{"formula": "V2ScB6", "sg": "P6/mmm, hexagonal", "xc": "OFR2", "near-Fermi-level density of states (DOS, window half-width ≈ 0.4 eV) [states/eV per atom]": 0.326}
{"formula": "Co2Pt2Ni5", "sg": "C2/m", "xc": "DFT-LDA", "remark": "doubtful: it includes the strain energy of another functional's geometry", "E_f [eV per atom]": -0.01}